Computed values

We ran PET-OMat-S (machine-learned potential) on Si2GeC (P-4m2) (remark: doubtful: the cell and its end members may not have kept one structure) and found that its SiC–SiGe mixing energy (F4̄3m endmembers as reference) is 407.2 meV per atom.
We ran LDA on Si₈Ge₃C₅ (I4̄m2, no. 119) (remark: doubtful: it includes the strain energy of another functional's geometry) and found that its SiC–SiGe mixing energy (F4̄3m endmembers as reference) is 433.1 meV per atom.